Q: What does r2SCAN+rVV10 give for the reaction O-H* + MoCl5 → O-MoCl4* + HCl at a full inhibitor layer of butanoic acid (bound by nPrCOOH + OH* → C4H7O2* + H2O; 4.5 per nm²), less one molecule per cell, on amorphous Al₂O₃ surface bearing 7.2 OH groups per nm² (1.11 nm² cell) (remark: an unconfirmed saddle; one patch of a glass that a learned potential made; the reference layer relaxed to a lower form; the slab has a lower form)?
A: The reacting H-Cl distance at the transition state is 1.54 Å, the reacting Mo-O distance at the transition state is 1.82 Å, the reacting O-H distance at the transition state is 1.25 Å and the reacting Mo-Cl distance at the transition state is 2.64 Å.